Task: estimate the GAM result for Ir1 Ru2 Ti4 (P-1) (remark: doubtful: it includes the strain energy of another functional's geometry).
Answer: mixing energy relative to Ti4Ir3 and Ti4Ru3 in the R-3 structure -34.24 meV/atom